Compound & Space group & Case & Method & Remark & Result \\
\hline
TaWCo4 & F-43m & no spin & r²SCAN+rVV10 & - & density of states within about 0.2 eV of the Fermi level 1.606 states/eV per atom \\
Ge$_{2}$TiSiN$_{4}$ & I-4 & - & GGA-PBEsol & - & density of states within about 0.2 eV of the Fermi level 0.173 states/eV per atom \\
BaSn2Bi2 & P-3m1 & - & LDA & doubtful & density of states within about 0.2 eV of the Fermi level 0.496 states/eV per atom \\
Ti5Al2C3 & R-3m & +2% uniaxial strain along [1-100] & GGA-PBE & - & density of states within about 0.2 eV of the Fermi level 0.307 states/eV per atom \\
D0a NbNi$_{3}$ & - & (001) plane strained biaxially by -1% & GGA-PBEsol & - & density of states within about 0.2 eV of the Fermi level 0.660 states/eV per atom \\
Ga2NAs & R3m & - & LDA & - & density of states within about 0.2 eV of the Fermi level 0.171 states/eV per atom; mean Fermi velocity 4.840 10⁵ m/s \\
Pd$_{3}$Ag$_{2}$CuSn$_{2}$ intermetallic & Pmm2 & - & r²SCAN & - & density of states within about 0.2 eV of the Fermi level 0.349 states/eV per atom \\
1T-TiSe$_{2}$ & - & - & r²SCAN & - & density of states within about 0.2 eV of the Fermi level 0.242 states/eV per atom; mean Fermi velocity 3.955 10⁵ m/s \\
manganese selenide Mn$_{3}$Se$_{2}$ & P4mm & [100], [001] shear strain component = +6.75% & GGA-PBEsol & - & density of states within about 0.2 eV of the Fermi level 0.777 states/eV per atom; spin polarisation near the Fermi level -27.61 %; largest spin moment on one atom 2.513 μB; energy relative to the unstrained cell 8.851 meV/atom; shear stress 2.737 GPa \\
molybdenum tantalum sulfide MoTaS$_{4}$ & P-6m2 & - & LDA & - & density of states within about 0.2 eV of the Fermi level 0.397 states/eV per atom \\
CuPt-ordered InAs$_{0.5}$Sb$_{0.5}$ & - & (11-20) in-plane biaxial strain of +1.6%, no out-of-plane cell relaxation & LDA & doubtful & density of states within about 0.2 eV of the Fermi level 0.034 states/eV per atom \\
ZnTiIr2 & Fm-3m & -0.8% biaxial strain in the (111) plane & PW91 & doubtful & density of states within about 0.2 eV of the Fermi level 0.104 states/eV per atom \\
zirconium tantalum tungsten nitride ZrTaWN$_{3}$ & P3m1 & under 10 GPa & LAK & - & density of states within about 0.2 eV of the Fermi level 0.409 states/eV per atom \\
WMo & R3 & -3.6% biaxial strain in the (10-10) plane & AM05 & - & density of states within about 0.2 eV of the Fermi level 0.529 states/eV per atom \\
SnSi$_{2}$CGe$_{2}$ & I-4m2 & - & GGA-PBEsol & doubtful & density of states within about 0.2 eV of the Fermi level 0.324 states/eV per atom \\
SnMoSe4 & P2/m & - & r²SCAN & - & density of states within about 0.2 eV of the Fermi level 0.514 states/eV per atom \\